Computed values

* intermetallic Au3Zn (111) surface (space group Pm-3m), film thickness 4.6 Å: GGA-PBEsol mean NN distance 2.793 angstrom, z_max − z_min of the slab's atomic positions 2.454 angstrom, min. internuclear distance 2.793 angstrom
* ordered In0.5Ga0.5Se (space group Cm), free-standing 2D crystal, layer count 2: PBE+D3(BJ) mean NN distance 2.541 angstrom, geometric thickness (center to center of the outermost atoms) 13.33 angstrom, average interlayer spacing 8.128 angstrom
* ThOSe (100) surface (space group P4/nmm), film thickness 8.0 Å: r2SCAN meta-GGA mean NN distance 2.530 angstrom, z_max − z_min of the slab's atomic positions 6.376 angstrom, min. internuclear distance 2.227 angstrom
* BAs (space group P63/mmc), sheet, 3 layers: rev-vdW-DF2 mean NN distance 1.956 angstrom, geometric thickness (center to center of the outermost atoms) 7.399 angstrom, average interlayer spacing 3.697 angstrom
* 1T-RhTe2 (10-10) surface, film thickness 13.5 Å: GGA-PBEsol mean NN distance 2.585 angstrom, z_max − z_min of the slab's atomic positions 11.88 angstrom, min. internuclear distance 2.540 angstrom
* ordered InP0.4As0.2Sb0.4 (010) surface (space group Cm), film thickness 8.7 Å: r2SCAN meta-GGA mean NN distance 2.606 angstrom, z_max − z_min of the slab's atomic positions 7.619 angstrom, min. internuclear distance 2.522 angstrom
* ordered Ge0.5Si0.5O2 (001) surface (space group P21/c), film thickness 7.0 Å: GGA-PBEsol mean NN distance 1.704 angstrom, z_max − z_min of the slab's atomic positions 6.532 angstrom, min. internuclear distance 1.630 angstrom
* MgZnO2 (space group P3m1), (11-20) surface, 4.9 Å film: GGA-PBEsol mean NN distance 1.908 angstrom, z_max − z_min of the slab's atomic positions 3.297 angstrom, min. internuclear distance 1.867 angstrom
* N-phase NaNbO3 (11-20) surface, film thickness 8.1 Å: DFT-LDA mean NN distance 1.932 angstrom, z_max − z_min of the slab's atomic positions 8.817 angstrom, min. internuclear distance 1.728 angstrom
* Y2C electride (11-20) surface (space group R-3m), film thickness 3.6 Å: GGA-PBE mean NN distance 2.228 angstrom, z_max − z_min of the slab's atomic positions 1.925 angstrom, min. internuclear distance 2.228 angstrom
* TiNbO4 (titanium niobium oxide) (space group P-421m), (100)-oriented surface, film thickness 4.7 Å: DFT-LDA mean NN distance 1.846 angstrom, z_max − z_min of the slab's atomic positions 4.478 angstrom, min. internuclear distance 1.843 angstrom
* O3-NaRhO2 (11-20) surface (space group R-3m), film thickness 7.8 Å: GGA-PBEsol mean NN distance 2.089 angstrom, z_max − z_min of the slab's atomic positions 6.531 angstrom, min. internuclear distance 1.968 angstrom